Computed values

Crystal; Space group; Theory; Result
MoF4; P1; r2SCAN+U+rVV10; "b-axis hole effective mass 5.0 m_e; hole effective mass at 15 degrees from the direction perpendicular to the ab plane 11 m_e"
Tl2Ca3Cl8; C2/m; r2SCAN+rVV10; "m* of holes at 11° from the a-axis 1.6 m_e; hole effective mass at 11 degrees from the direction perpendicular to the ab plane 2.5 m_e; b-axis hole effective mass 6.6 m_e"
KNaHfS3; C2/m; DFT (r2SCAN); "b-axis hole effective mass 0.63 m_e; a-axis hole mass mh,a 0.98 m_e; effective mass of holes along c* 10 m_e"
CeCoO3; Cmcm; r2SCAN+U; "hole effective mass along [001] 1.7 m_e; a-axis hole mass mh,a 3.7 m_e; b-axis hole effective mass 7.2 m_e"
Li3Mg2F7; Cmc2_1; DFT (r2SCAN); "a-axis hole mass mh,a 13 m_e; b-axis hole effective mass 14 m_e; hole effective mass along [001] 24 m_e"
Rb2BeGeBr6; R3; r2SCAN+rVV10; "ab-plane hole mass 2.4 m_e; hole effective mass along [001] 2.0 m_e"
BiS2; C2/m; r2SCAN+rVV10; "b-axis hole effective mass 0.50 m_e; mh* (7° from a*) 1.1 m_e; mh* (7° from c) 3.6 m_e"
RbCO3; C2/c; DFT (r2SCAN); mh* (14° from a*) 2.8 m_e